Simulation summary

With r2SCAN, we obtain for the (110) facet of ferroelectric orthorhombic HfO2 (top layer 2 O, then O) a calculated Eg,surf of 4.35 eV.